Calculated properties

1. Au8CuIn2 intermetallic (space group Immm), neutral In-on-Au antisite (12-fold site), 33-atom supercell, referenced to the pure elements: DFT-PBEsol defect formation energy -0.17 eV